compound  symmetry  system  functional  remark  result  measured
CdHg3Te4  P-43m  As substituting for Te, 12.5% As  HSEsol  doubtful  net spin moment of the cell 0.250 μB; largest spin moment on one atom 0.045 μB  -
GaAlTe2  -  Si substituting for Ga in a sheet, under -0.8% of biaxial strain in its plane, 1 in 9  PBEsol  doubtful  net spin moment of the cell 0.999 μB  -
InAgRb₂Br₆  No. 225  -  PBE  -  energy of formation -1.25 eV per atom  -
SnSe₂  No. 227  -  HSE06  -  calculated band gap 1.03 eV  SnSe2 (P-3m1): band gap 1.02 eV
Cd₂Zn₃MgO₆  No. 8  -  r2SCAN  doubtful: it includes the strain energy of another functional's geometry  energy of mixing from MgZn5O6 and MgCd5O6 in the Cm structure 10.06 meV/atom  -
Ga₂NP(112̄0) surface  No. 156  5.3 Å slab  PBE  -  surface energy 0.55 J/m²  -
NbS2  P63mc  sheet, 1 layer  PBE+D3(BJ)  -  cleavage energy 0.56 J/m²  -
3R-NbSe₂  -  2D form, layer number N = 1  LDA  doubtful: it includes the strain energy of another functional's geometry  energy of formation -0.82 eV per atom  -